Simulation summary

Within r2SCAN+U, Ti2NbO5 [P4/mmm, No. 123] is found to have a theoretical density of 4.30 g/cm3, a signed distance to the hull of all other phases (positive above) of 176 meV per atom and a DOS(E_F) of 0.26 per eV per atom.

Within r2SCAN, In2MoO5 [C2/c] is found to have a magnetic moment of 0.0 Bohr magnetons per atom.

Within r2SCAN, the (111) Ti3TcO8 surface [C222, No. 21] is found to have a surface formation energy of 0.8 J m⁻².

TiWO5 [P4/nmm, No. 129] was studied in r2SCAN+rVV10, where its magnetic moment equals 0.0 Bohr magnetons per atom.

Within r2SCAN+DMFT at 600 K, Sr3Tc4O12 [R-3m, No. 166] (double counting: following, bands: r2scan, kelvin: 600) is found to have a share of the density of states projected onto magnetic ions at the poorer gap edge in dynamical mean-field theory (0 if there is no gap or a wide band sets it) of 0.00 %.

FeInO3 [R32, No. 155] was studied in r2SCAN, where its theoretical density equals 6.37 g/cm3, its signed distance to the hull of all other phases (positive above) equals 77 meV per atom and its crystal binding energy relative to isolated atoms equals 4.81 eV per atom.

Within HSEsol, (NO2)Zr2(PO4)F6 [I41md, No. 109] is found to have a computed lowest direct bandgap of 4.38 eV, a computed SOC-corrected band gap of 4.36 eV, a theoretical density of 2.14 g/cm3 and a signed distance to the hull of all other phases (positive above) of 84 meV per atom.

Within r2SCAN, BaCr2SnS5 [P-1, No. 2] (remark: the magnetic order is undecided) is found to have a highest magnetic moment on any atom of 2.80 μB, a magnetization of 0.31 T and an E(lowest non-FM order) − E(FM) of 0.0 meV per magnetic atom.